DFT results

Calculations on ordered Si0.5Sn0.25Ge0.25 [P31m, trigonal] (ε_biax = -1% in the (0001) plane) with r2SCAN yield a volume of 23.7 A^3/atom.
Calculations on Y3Sc2AlN6 [P3m1] (P3m1 order with 7% unlike pairs) with PBEsol (remark: doubtful: it includes the strain energy of another functional's geometry) yield an E_rel (reference: P3m1 ordering, 29% unlike pairs) of 13.24 meV atom⁻¹.
With MACE-MPA-0 (machine-learned potential), we obtain for PdNi3 [Cmmm] (+0.5% uniaxial strain along [001]) a volume of 12.2 A^3/atom.
With HSE06, we obtain for HfPtGe [F-43m] (on the lattice of TiPtGe) a calculated direct gap Eg,dir of 2.931 eV.
With PET-OMat-S (machine-learned potential), we obtain for B2 cobalt monosilicide a volume of 10.8 A^3/atom.
Calculations on Ge2N2O [Cc, monoclinic] ([010] axis strained uniaxially by +0.5%) with PBEsol yield an a of 9.870 angstrom, a lattice constant b of 5.458 angstrom, a c-axis lattice parameter of 5.930 angstrom, a calculated density of 4.661 g/cc, an average nearest-neighbor distance of 1.814 angstrom and a minimum first-shell distance around Ge of 1.795 angstrom.
Calculations on a sheet of Ga2SeS (+4.5% biaxial strain in its plane) with PBEsol yield a strain energy of 32.04 meV atom⁻¹ and a mean in-plane 2D stress (positive = tensile) of 3.682 N/m.
With PBEsol, we obtain for AlWMo2 [P2/m, monoclinic] (ε_biax = -1.6% in the (100) plane) a volume of 15.0 A^3/atom.
Calculations on Mg2ZnHgSTe3 [Pmm2, orthorhombic] (ε_biax = -1% in the (001) plane) with LDA yield a hole effective mass (harmonic mean over directions) of 0.510 mₑ.
Calculations on NaAgO2 [C2/m, monoclinic] with vdW-DF-C09 yield a lowest optical phonon frequency at Γ (imaginary shown as negative) of 165.1 1/cm.
Calculations on PbSiO4 [Cmmm, orthorhombic] with LDA yield a calculated density of 7.828 g/cc, an average nearest-neighbor distance of 1.844 angstrom, an a of 6.414 angstrom, a lattice constant b of 6.565 angstrom, a c-axis lattice parameter of 3.015 angstrom and a mean distance between the silicon site and the 6 closest atoms of 1.830 angstrom.
Calculations on ZrTaNb4N6 [P3m1, trigonal] (at p = 15 GPa) with PET-OMAD-S (machine-learned potential) yield a volume of 10.2 A^3/atom.
Calculations on Ga2AlAs3 [I-4m2] with PW91 yield an aggregate compressional wave velocity VP of 5.076 km s⁻¹, a transverse sound velocity vt of the polycrystalline aggregate of 2.982 km s⁻¹ and a Debye temperature from elastic wave velocities of 342.9 K.
Calculations on Sc2InAl2N5 [I4/mmm] (+1% uniaxial strain along [001]) with r2SCAN (remark: doubtful) yield a hole effective mass (harmonic mean over directions) of 0.379 mₑ.
Calculations on Pb3C2Ge [P3m1, trigonal] with PBEsol yield a density of states within about 0.2 eV of the Fermi energy of 0.222 states/eV per atom.
With revPBE, we obtain for CdZnIn4O8 [F-43m, cubic] (remark: doubtful: it includes the strain energy of another functional's geometry) an E_form of -1.34 eV/atom.